DFT (r2SCAN) gives Na3CoMn3S8 in R-3m a spontaneous magnetization of 0.15 T and a spin polarization at EF of 32 %.
DFT (r2SCAN) gives ordered MnNiGe0.25Si0.75 in Pm a spontaneous magnetization of 0.98 T and a spin polarization at EF of -24 %.
r²SCAN+rVV10 gives CeAgI4 in P2/m a spontaneous magnetization of 0.050 T.
DFT (r2SCAN) gives Li4LaBi2 in P42/mnm a spontaneous magnetization of 0.055 T and a spin polarization at EF of -4 %.
DFT (r2SCAN) gives Li3Cu2PtO6 in C2/m a spontaneous magnetization of 0.32 T and a spin polarization at EF of -100 %.
r²SCAN+rVV10 predicts that C18H34N4NiO14 in P-1 has a spontaneous magnetization of 0.038 T.
DFT (r2SCAN) gives NiRu2 in C2/c a spontaneous magnetization of 0.067 T and a spin polarization at EF of -4 %.
DFT (r2SCAN) gives Sc3Mg5 in Cmmm a spontaneous magnetization of 0.008 T and a spin polarization at EF of 7 %.
DFT (r2SCAN) predicts that MgZr3Co4 in R-3m has a spontaneous magnetization of 0.22 T and a spin polarization at EF of 49 %.
DFT (r2SCAN) predicts that NbNi5Pt2 in Pbam has a spontaneous magnetization of 0.23 T and a spin polarization at EF of -44 %.
DFT (r2SCAN) gives Y2ZnGe in P21/m a spontaneous magnetization of 0.079 T and a spin polarization at EF of 25 %.
r²SCAN+U+rVV10 gives KCaCrCl6 in P-31c a spontaneous magnetization of 0.14 T.